DFT results

* non-crystalline O-Hf-Si (16.7 at.% Hf and 16.7 at.% Si, balance O), S at the O position (SO), mean across sites: DFT-HSE06 (remark: this method failed its lab check; a learned potential made the glass) (2+/0) thermodynamic transition level above the valence band edge 1.91 eV, (2+/0) thermodynamic transition level below the conduction band edge 4.03 eV
* non-crystalline O-La (40 at.% La, balance O), Ca interstitial defect (Ca_i), mean across sites: DFT-HSE06 (remark: this method failed its lab check; a learned potential made the glass) (2+/+) thermodynamic transition level above the valence band edge 3.98 eV, (2+/+) thermodynamic transition level below the conduction band edge 0.80 eV, (+/0) thermodynamic transition level above the valence band edge 4.23 eV, (+/0) thermodynamic transition level below the conduction band edge 0.55 eV
* amorphous ZrO2, interstitial K, mean over sites: DFT-r2SCAN (remark: the same calculation in HSE06 failed its lab check; a learned potential made the glass) (+/0) thermodynamic transition level above the valence band edge 3.58 eV
* non-crystalline O-In-Ga-Zn (14.3 at.% In, 14.3 at.% Ga and 14.3 at.% Zn, balance O), C at the Ga position (CGa), mean across sites: DFT-HSE06 (remark: this method failed its lab check; a learned potential made the glass; often metastable) (+/-) thermodynamic transition level above the valence band edge 3.35 eV, (+/-) thermodynamic transition level below the conduction band edge -0.63 eV
* non-crystalline O-Hf (33.3 at.% Hf, balance O), C at the O position (CO), mean across sites: DFT-r2SCAN (remark: the same calculation in HSE06 failed its lab check; a learned potential made the glass) (0/2-) thermodynamic transition level above the valence band edge 2.51 eV
* amorphous Ta2O5, Co on Ta's site, mean over sites: DFT-HSE06 (remark: this method failed its lab check; a learned potential made the glass) (0/-) thermodynamic transition level above the valence band edge 1.54 eV, (0/-) thermodynamic transition level below the conduction band edge 3.34 eV, (-/2-) thermodynamic transition level above the valence band edge 1.51 eV, (-/2-) thermodynamic transition level below the conduction band edge 3.37 eV, (2-/3-) thermodynamic transition level above the valence band edge 2.59 eV, (2-/3-) thermodynamic transition level below the conduction band edge 2.30 eV